{"compound": "CsCl-type LaIn", "method": "r2SCAN", "plasma energy in r2SCAN [eV]": 3.17, "resistivity at 300 K of a square wire 8 nm wide in r2SCAN [μΩ cm]": 86.7, "phonon-limited resistivity at 77 K by Ziman's formula in r2SCAN [μΩ cm]": 10.61, "rise of the phonon-limited resistivity with temperature at 300 K in r2SCAN [% per K]": 0.34, "Drude lifetime of the electrons at 300 K in r2SCAN [fs]": 10.6, "ratio of the highest to the lowest resistivity by direction in r2SCAN": 1}
{"compound": "NaSr3N", "space_group": "P63/mmc", "method": "r2SCAN", "plasma energy in r2SCAN [eV]": 2.99, "resistivity at 300 K of a square wire 8 nm wide in r2SCAN [μΩ cm]": 38.1, "phonon-limited resistivity at 77 K by Ziman's formula in r2SCAN [μΩ cm]": 3.45, "rise of the phonon-limited resistivity with temperature at 300 K in r2SCAN [% per K]": 0.36, "Drude lifetime of the electrons at 300 K in r2SCAN [fs]": 30.4, "ratio of the highest to the lowest resistivity by direction": 2.01}